We ran r2SCAN on an ordered substitutional alloy with Zn occupying 1/16 of the Cu sites in Cu [Fm-3m] (charge-neutral Cu15Zn supercell (Im-3m) under uniaxial tensile stress along [110]) and found that its dilatation at 8.8% applied strain in tension is 1.5 % and its dilatation at 10% applied strain in tension is 1.5 %.

When GaP [F-43m] (fully relaxed (111)[1-10] shear deformation) is calculated with r2SCAN, the ΔV/V0 at shear strain γ = 1.4% is 0.0 %, the ΔV/V0 at shear strain γ = 3.5% is 0.0 %, the ΔV/V0 at shear strain γ = 7% is -0.1 %, the ΔV/V0 at shear strain γ = 10.5% is -0.2 %, the ΔV/V0 at shear strain γ = 14% is -0.3 % and the ΔV/V0 at shear strain γ = 17.5% is -0.5 %.

We ran r2SCAN on VSi2 [P6_222] (C40 crystal, stretched in the [0001] direction, cell otherwise free to relax) (remark: run without spin, though a magnetic state lies lower at the highest stress) and found that its dilatation at 1% applied strain in tension is 0.6 %, its dilatation at 2.5% applied strain in tension is 1.6 %, its dilatation at 5% applied strain in tension is 3.3 %, its dilatation at 7.5% applied strain in tension is 5.1 %, its dilatation at 10% applied strain in tension is 6.9 % and its dilatation at 12.5% applied strain in tension is 8.8 %.

We ran r2SCAN on SiC [P63mc] (wurtzite structure, in tension along [2-1-10], other stresses relaxed) and found that its dilatation at 30% applied strain in tension is 18.0 %, its dilatation at 32.5% applied strain in tension is 18.5 % and its dilatation at 35% applied strain in tension is 18.8 %.

We ran r2SCAN on Ga2O3 [R-3c] (α-Al2O3 structure type, shear plane (0001), shear direction [1-100], other σij = 0) and found that its ΔV/V0 at shear strain γ = 1.4% is 0.0 %, its ΔV/V0 at shear strain γ = 3.5% is 0.1 %, its ΔV/V0 at shear strain γ = 7% is 0.4 %, its ΔV/V0 at shear strain γ = 10.5% is 0.9 %, its ΔV/V0 at shear strain γ = 14% is 1.7 % and its ΔV/V0 at shear strain γ = 14.9% is 2.0 %.

When Al3Sc [Pm-3m] (L1₂ structure, shear on (001) along [100], all other stresses relaxed) is calculated with r2SCAN, the ΔV/V0 at shear strain γ = 21% is 4.4 %.

We ran r2SCAN on RuO2 [P4_2/mnm] (rutile-type lattice, shear plane (001), shear direction [010], with relaxation of all other stresses) and found that its ΔV/V0 at shear strain γ = 21% is -2.0 %, its ΔV/V0 at shear strain γ = 24.5% is -2.8 %, its ΔV/V0 at shear strain γ = 28% is -3.7 %, its ΔV/V0 at shear strain γ = 31.5% is -4.7 %, its ΔV/V0 at shear strain γ = 33.7% is -5.4 % and its ΔV/V0 at shear strain γ = 35% is -5.9 %.

When PtAl2 [Fm-3m] (fluorite structure, [100] tension at a constant hydrostatic pressure of 8 GPa, other stress components relaxed, stress and strain relative to the hydrostatic state) is calculated with r2SCAN (remark: past the first instability in r2SCAN), the dilatation at 40% applied strain in tension is 9.0 %, the dilatation at 42.5% applied strain in tension is 9.9 %, the dilatation at 45% applied strain in tension is 10.9 %, the dilatation at 47.5% applied strain in tension is 11.9 %, the dilatation at 50% applied strain in tension is 12.9 % and the dilatation at 52.5% applied strain in tension is 14.0 %.

We ran r2SCAN on Pt2Si [I4/mmm] (fully relaxed (011)[100] shear deformation) and found that its ΔV/V0 at shear strain γ = 8.3% is 0.5 %.

When CoSi [P213] (B20 structure, in tension along [111], other stresses relaxed) is calculated with r2SCAN, the dilatation at 1% applied strain in tension is 0.5 %, the dilatation at 2.5% applied strain in tension is 1.2 %, the dilatation at 5% applied strain in tension is 2.4 %, the dilatation at 7.5% applied strain in tension is 3.6 %, the dilatation at 10% applied strain in tension is 4.8 % and the dilatation at 12.5% applied strain in tension is 5.9 %.

When Ti2N [P4_2/mnm] (anti-rutile-type structure, in tension along [100], other stresses relaxed) is calculated with r2SCAN, the dilatation at 1% applied strain in tension is 0.3 %, the dilatation at 2.5% applied strain in tension is 0.6 %, the dilatation at 5% applied strain in tension is 1.4 %, the dilatation at 7.5% applied strain in tension is 2.3 %, the dilatation at 10% applied strain in tension is 3.3 % and the dilatation at 12.5% applied strain in tension is 4.5 %.

We ran r2SCAN on Ti5Si3 [P6_3/mcm] (Mn5Si3-type, uniaxial tension along [10-10], other stress components relaxed) and found that its dilatation at 15% applied strain in tension is 8.5 % and its dilatation at 17.5% applied strain in tension is 9.8 %.

We ran PBEsol on Co [P6_3/mmc] (fully relaxed (10-10)[-12-10] shear deformation) and found that its ΔV/V0 at shear strain γ = 17.5% is 1.4 %.

We ran r2SCAN on an ordered substitutional alloy with Si occupying 1/16 of the Ge sites in Ge [Fd-3m] (electrically neutral R3m cell of Ge15Si, tensile test along [111], fully relaxed apart from the imposed strain) and found that its dilatation at 1% applied strain in tension is 0.6 %, its dilatation at 2.5% applied strain in tension is 1.8 %, its dilatation at 5% applied strain in tension is 3.7 %, its dilatation at 7.5% applied strain in tension is 5.7 %, its dilatation at 10% applied strain in tension is 7.8 % and its dilatation at 12.5% applied strain in tension is 10.1 %.

When TaC [Fm-3m] (in shear on (111) along [11-2], other stresses relaxed) is calculated with r2SCAN (remark: past the first instability in r2SCAN), the ΔV/V0 at shear strain γ = 14% is 1.6 %, the ΔV/V0 at shear strain γ = 17.5% is 2.4 %, the ΔV/V0 at shear strain γ = 21% is 3.4 %, the ΔV/V0 at shear strain γ = 24.5% is 4.4 %, the ΔV/V0 at shear strain γ = 28% is 5.5 % and the ΔV/V0 at shear strain γ = 31.5% is 6.7 %.

When Pd [Fm-3m] ([111] tensile deformation with full transverse and shear relaxation) is calculated with r2SCAN (remark: a lower, probably false magnetic state was set aside; past the first instability in r2SCAN), the dilatation at 22.5% applied strain in tension is 13.3 %, the dilatation at 25% applied strain in tension is 15.3 %, the dilatation at 27.5% applied strain in tension is 17.3 %, the dilatation at 30% applied strain in tension is 19.3 %, the dilatation at 32.5% applied strain in tension is 21.4 % and the dilatation at 35% applied strain in tension is 23.4 %.

We ran r2SCAN on Mo3Si [Pm-3n] (Cr3Si-type, uniaxial tension along [110], other stress components relaxed) (remark: past the first instability in r2SCAN) and found that its dilatation at 20% applied strain in tension is 8.4 %, its dilatation at 22.5% applied strain in tension is 9.4 %, its dilatation at 25% applied strain in tension is 10.4 %, its dilatation at 27.5% applied strain in tension is 11.4 %, its dilatation at 30% applied strain in tension is 12.4 % and its dilatation at 32.5% applied strain in tension is 13.4 %.

When KTaO3 [Pm-3m] (cubic perovskite, ideal tensile test along [110], cell free to relax under zero stress in the other components) is calculated with r2SCAN (remark: run without spin, though a magnetic state lies lower at the highest stress; past the first instability in r2SCAN), the dilatation at 15% applied strain in tension is 8.5 %, the dilatation at 17.5% applied strain in tension is 10.3 %, the dilatation at 20% applied strain in tension is 12.1 %, the dilatation at 22.5% applied strain in tension is 14.1 %, the dilatation at 25% applied strain in tension is 16.2 % and the dilatation at 27.5% applied strain in tension is 18.3 %.

When ZnO [P6_3mc] (wurtzite, uniaxial tension along [2-1-13], all other stress components relaxed) is calculated with r2SCAN, the dilatation at 1% applied strain in tension is 0.3 %, the dilatation at 2.5% applied strain in tension is 0.6 %, the dilatation at 5% applied strain in tension is 1.1 %, the dilatation at 7.5% applied strain in tension is 1.5 %, the dilatation at 10% applied strain in tension is 1.8 % and the dilatation at 12.5% applied strain in tension is 1.9 %.

We ran r2SCAN on AlAs [F-43m] ([210] tensile deformation with full transverse and shear relaxation) and found that its dilatation at 15% applied strain in tension is 6.3 %, its dilatation at 17.5% applied strain in tension is 7.1 %, its dilatation at 20% applied strain in tension is 7.9 %, its dilatation at 22.5% applied strain in tension is 8.3 %, its dilatation at 25% applied strain in tension is 8.5 % and its dilatation at 27.5% applied strain in tension is 7.6 %.

When RhAl [Pm-3m] ([100] tensile deformation with full transverse and shear relaxation) is calculated with r2SCAN, the dilatation at 1% applied strain in tension is 0.4 %, the dilatation at 2.5% applied strain in tension is 0.9 %, the dilatation at 5% applied strain in tension is 1.5 %, the dilatation at 7.5% applied strain in tension is 2.2 %, the dilatation at 10% applied strain in tension is 3.0 % and the dilatation at 12.5% applied strain in tension is 3.8 %.

When NbAl3 [I4/mmm] (D0₂₂, uniaxial deformation normal to (110) with the transverse lattice clamped) is calculated with r2SCAN, the dilatation at 1.2% applied strain in tension is 1.2 %, the dilatation at 3% applied strain in tension is 3.0 %, the dilatation at 6% applied strain in tension is 6.0 %, the dilatation at 9% applied strain in tension is 9.0 %, the dilatation at 12% applied strain in tension is 12.0 % and the dilatation at 15% applied strain in tension is 15.0 %.